Calculated properties

r2SCAN+rVV10 predicts that perovskite SrTiO3 with 6 Zr for Ti in 8 formula units (one quasi-random cell, stress-free) (remark: not checked against measurements) has an energy relative to 0.25 perovskite SrTiO3 + 0.75 perovskite SrZrO3 of 60.5 meV per formula unit.